DFT results

Formula, Symmetry, Case, Functional, Result
La2GaAl2Pb, "P-6m2, #187", -, DFT (r2SCAN), volume 26.2 Å³ per atom
AgBGeSe4, "I-4, #82", -, WC, volume 23.5 Å³ per atom
Rb2MnF4, "Fmmm, #69", -, DFT-PBEsol, magnetic moment 0.00 μB per atom
YFeGa, P4/nmm, +1% biaxial strain in the (110) plane, DFT-PBEsol, volume 18.6 Å³ per atom